Cs3PdCl6 [P21/c, no. 14] | r2SCAN+rVV10 | formation energy -1.68 eV/atom
Ba3PtAu [C2/m, no. 12] | r²SCAN | formation energy -0.70 eV/atom
LaUO2I2 [P4mm] | r2SCAN+rVV10 | formation energy -2.79 eV/atom
ZnMnS2 [R3m, no. 160] | r²SCAN | formation energy -1.03 eV/atom
Ba2MgPt4Zn3 [P-4m2, no. 115] | r²SCAN | formation energy -0.73 eV/atom
Sr3Pt4Zn4 [Immm, no. 71] | r²SCAN | formation energy -0.76 eV/atom
MnSnS2 [R-3m, no. 166] | r²SCAN | formation energy -0.61 eV/atom
Sc2TiGa9 [P4/mmm, no. 123] | r²SCAN | formation energy -0.46 eV/atom
Y6CuSb2 [P-62m, no. 189] | r2SCAN+rVV10 | formation energy -0.71 eV/atom
RbNpS2 [R-3m] | r2SCAN+rVV10 | formation energy -1.93 eV/atom
VIr2Pd [Ama2, no. 40] | r²SCAN | formation energy -0.38 eV/atom
RaSr3Co4O12 [P1, no. 1] | r2SCAN+U | formation energy -1.92 eV/atom
NaTlCaBr4 [Imma, no. 74] | r2SCAN+rVV10 | formation energy -1.73 eV/atom
LaRuGa3 [Pm-3m, no. 221] | r²SCAN | formation energy -0.54 eV/atom
SrLa2In2 [P4/mbm, no. 127] | r²SCAN | formation energy -0.51 eV/atom
Cs2IrO2F4 [C2/m] | r²SCAN | formation energy -2.00 eV/atom
Rb2NaCu2Cl6 [C2/m] | r2SCAN+U+rVV10 | formation energy -1.49 eV/atom
C14H18O2 [P-1] | r2SCAN+rVV10 | formation energy -0.16 eV/atom
KMnGeF5 [C2/c] | r2SCAN+U | formation energy -2.62 eV/atom
C17H16ClNO2 [P-1, no. 2] | r2SCAN+rVV10 | formation energy -0.13 eV/atom
C5H12BrNO [P21/m, no. 11] | r2SCAN+rVV10 | formation energy -0.28 eV/atom
Pb2BiI [R-3m, no. 166] | r2SCAN+rVV10 | formation energy -0.26 eV/atom
TaMo8 [I4/mmm, no. 139] | r²SCAN | formation energy -0.06 eV/atom
Ba12PdAu6 [R-3, no. 148] | r²SCAN | formation energy -0.57 eV/atom
Sc2ZrRu2 [Cmmm, no. 65] | r²SCAN | formation energy -0.52 eV/atom
Ba2GeS5 [Cm] | r2SCAN+rVV10 | formation energy -1.43 eV/atom
SrCaMnS3 [Pnma] | r²SCAN | formation energy -1.95 eV/atom
Tl2Sc2PaSe6 [C2/m, no. 12] | r2SCAN+rVV10 | formation energy -1.48 eV/atom
Tb(OH)2Br [P21/m] | r2SCAN+rVV10 | formation energy -2.25 eV/atom
BiHgN [P-1, no. 2] | r2SCAN+rVV10 | formation energy 0.11 eV/atom
lutetium hafnate [C2/m, no. 12] | r²SCAN | formation energy -3.72 eV/atom
LaScPd2Sn2 [P-3m1] | r²SCAN | formation energy -0.96 eV/atom